Simulation summary

Ta2Cr2O11 (space group R-3m), sheet, 1 layer by r²SCAN+rVV10 -> ionization potential 8.71 eV
monoclinic BeCdSnPbAs4 (space group C2) by DFT (PBEsol) -> energy of mixing from BeCdSn2As4 and BeCdPb2As4 in the I-4 structure 7.011 meV/atom
monoclinic CaRhGe2 (space group C2/m), Cu atom occupying a Rh lattice site, substituted fraction x = 1/8 by HSE06 hybrid DFT -> density of states within about 0.4 eV of the Fermi level 0.356 states/eV per atom
ordered W0.5Mo0.5Ge2, slab cut parallel to the (110) plane, roughly 9 angstroms thick by optB88-vdW -> work function 4.47 eV
Pb2SnSeTe2 (space group P3m1), (11-20) surface, 11.1 Å film by HISS+SOC -> ionization potential 4.92 eV
ScHf2Zn9, slab cut parallel to the (100) plane, film thickness ~8 Å, plane indexed on the ordered lattice, Hg replacing the outermost Zn atoms by HSE06 hybrid DFT -> theoretical band gap 0.00 eV
(010)-oriented orthorhombic Ti2GaSi3 surface (space group Amm2), film thickness 3.6 Å by PET-OMAD-S (machine-learned potential) -> surface energy 2.07 J/m²
tetragonal MgLa2Cu3Zn4 (space group P-4m2), neutral La antisite on the Mg site, 40-atom host supercell by r2SCAN meta-GGA -> density of states within about 0.4 eV of the Fermi level 0.663 states/eV per atom
α-MoO3, Mn atom occupying a Mo lattice site, 25% Mn-doped by PBEsol+SOC -> net spin moment of the cell 0.991 μB, largest spin moment on one atom 0.811 μB, largest orbital moment on one atom, in size 0.024 μB
rhombohedral NiTeO2 (space group R-3m), neutral Te antisite on the Ni site, 32-atom host supercell by DFT (PBEsol) (remark: doubtful) -> net spin moment of the cell 1.874 μB
sodalite-type Ca4Al6O13, P atom occupying an O lattice site (3-fold site), substituted fraction x = 1/26 by HSE06 hybrid DFT -> theoretical widest gap near the Fermi level 2.518 eV, theoretical gap between filled and empty levels 2.518 eV, net spin moment of the cell 1 μB, largest spin moment on one atom 0.452 μB
orthorhombic MgPt3O6 (space group Cmmm), Sc atom occupying a Mg lattice site, substituted fraction x = 1/4 by mBEEF (remark: doubtful: the moment doesn't fit the electron count, so bands are partly filled on this k-mesh) -> net spin moment of the cell 0.850 μB, largest spin moment on one atom 0.058 μB